Calculations on tantalum tungsten nitride (TaW4N5) (space group P-6m2) with DFT (r2SCAN) yield a unit-cell edge length a of 2.874 Å and a c of 14.39 Å. With hybrid DFT (HSE06), we obtain for the (100) surface of barium strontium magnesium arsenide (BaSrMgAs2) (space group Cmc21) (film thickness 9.0 Å) a valence band maximum below the vacuum level of 3.7 eV.